Formula  Space group  Case  Functional  Remark  Surface energy γ [J m⁻²]  observed
In₅NP₂As₂(112̄0) surface  R3m, #160  6.2 Å thick layer  RPBE  doubtful: it includes the strain energy of another functional's geometry  0.40  -
ZrOs2  P63/mmc  (10-10) surface, 4.5 Å film  DFT-PBEsol  -  2.96  -
MgZnO2  P4/mmm  (110) surface, 6.4 Å film  SevenNet-0 (machine-learned potential)  -  0.74  -
WSiC2  P3m1  (11-20) surface, 9.3 Å film  PET-OMat-S (machine-learned potential)  -  1.84  -
ordered AlP₀.₅As₀.₅(112̄0) surface  P3m1, #156  6.0 Å thick layer  PBE+D2  doubtful: it includes the strain energy of another functional's geometry  0.94  -
face-centered cubic Cu(111) surface  -  4.2 Å thick layer  r2SCAN+D3(BJ)  doubtful: it includes the strain energy of another functional's geometry  1.95  Cu (Fm-3m): mean surface energy 1.725 J/m² (crystal-vapor)
tiemannite (HgSe)  -  (110) surface, 10.9 Å thick layer  WC  doubtful: it includes the strain energy of another functional's geometry  0.27  -
Al₂NP(112̄0) surface  R3m, #160  5.2 Å thick layer  DFT-PBE  -  0.75  -
CoYC₂(010) surface  Amm2, #38  11.3 Å thick layer  PET-OMat-S (machine-learned potential)  -  2.28  -
CoFeO₂(110) surface  P4/mmm, #123  6.3 Å thick layer  DFT-PBEsol  not the ground state  0.78  -
AlAgLi₂N₂(100) surface  Pmn2₁, #31  9.7 Å thick layer  DFT-PBE  doubtful: the cells may differ in a second way, such as a distortion that only some of them made, so their differences needn't come from the stated change  0.19  -
FeNiB2  Pmn21  (100) surface, 9.2 Å film  MACE-MPA-0 (machine-learned potential)  -  2.49  -
Sn2GeSiO8  Cmm2  (010) surface, 9.6 Å film  DFT-PBEsol  -  1.12  -
Nb2AsP  Imm2  (010) surface, 3.4 Å film  optB88-vdW  doubtful: it includes the strain energy of another functional's geometry  1.94  -
fcc Rh(311) surface  -  6.8 Å thick layer  DFT-PBE  doubtful: it includes the strain energy of another functional's geometry  2.41  -
zinc-blende InSb(110) surface  -  4.7 Å thick layer  DFT-PBE  -  0.29  -
CuPt-ordered InGaP2  R3m  (11-20) surface, 6.0 Å film  DFT-r2SCAN  doubtful: it includes the strain energy of another functional's geometry  0.80  -
Ta2NbP3  Amm2  (010) surface, 9.9 Å film  DFT-PBEsol  doubtful: the cells may differ in a second way, such as a distortion that only some of them made, so their differences needn't come from the stated change  2.78  -
ordered Hg₀.₅Cd₀.₅S₀.₅Te₀.₅(112̄0) surface  R3m, #160  6.6 Å thick layer  DFT-PBEsol  -  0.25  -
ordered chalcopyrite SnZnP₂(110) surface  -  4.0 Å thick layer  PET-OMAD-S (machine-learned potential)  -  0.69  -
HfTiN2  P-6m2  (11-20) surface, 6.1 Å film  MACE-MPA-0 (machine-learned potential)  -  2.33  -
TiW2  P-3m1  (0001) surface, 13.7 Å film  DFT-PBEsol  -  3.97  -
FeB-type HfSi(100) surface  -  10.3 Å thick layer  DFT-r2SCAN  doubtful: it includes the strain energy of another functional's geometry  2.63  -
InAgPdLi(110) surface  F4̄3m, #216  9.0 Å thick layer  DFT-PBE  doubtful: it includes the strain energy of another functional's geometry  0.87  -
GeSb(001) surface  Fm3̄m, #225  5.7 Å thick layer  MS2  doubtful: it includes the strain energy of another functional's geometry  0.30  -
IrSi(001) surface  P2₁3, #198  4.7 Å thick layer  DFT-r2SCAN  -  1.37  -
GaNbC₂(112̄0) surface  P3̄m1, #164  7.0 Å thick layer  DFT-PBE  doubtful: it includes the strain energy of another functional's geometry  1.75  -
TiTaSi2  R-3m  (11-20) surface, 5.4 Å film  rev-vdW-DF2  doubtful: it includes the strain energy of another functional's geometry  2.13  -
MnP-type NiSi  Pnma  (001) surface, 5.5 Å film  DFT-PBEsol  -  2.10  -
C40 TaGe₂(0001) surface  -  4.5 Å thick layer  MACE-MPA-0 (machine-learned potential)  -  1.35  -
BeFeNiSi  F-43m  (110) surface, 9.5 Å film  DFT-PBE  doubtful: it includes the strain energy of another functional's geometry  2.32  -
arsenopyrite-type RuSbTe(001) surface  P2₁/c, #14  12.1 Å thick layer  SevenNet-l3i5 (machine-learned potential)  -  0.73  -